First-principles data

crystal, space group, system, theory, workfunction [eV]
ScPt2In(100) slab, "Fm-3m, cubic", terminated by ScIn over 2 Pt, r2SCAN, 3.68
LaRh3Si2(110) slab, "Imma, orthorhombic", terminated by Si over Rh, r2SCAN, 4.72
MnFe4SiB2, I4/mcm, "(001) surface, ending in 2 Fe over MnB2", r2SCAN, 4.17
GdTe (gadolinium monotelluride), "Fm-3m, cubic", "(100)-oriented surface, terminated by GdTe over GdTe", r2SCAN+rVV10, 2.76